DFT results

The (001) surface plane of magnesium indium gallium telluride MgInGaTe₄ (space group I-4) (top layer a half layer of In, then 2 Te, from the bulk band edges) was studied in HSE06, where its ionization potential equals 5.42 eV.

Oxygen incorporated on the nitrogen sublattice in strontium magnesium nitride SrMg₂N₂ (space group P-3m1) was studied in HSE06, where its transition level above valence band (+1/0) equals 2.90 eV and its transition level below conduction band (+1/0) equals 0.01 eV.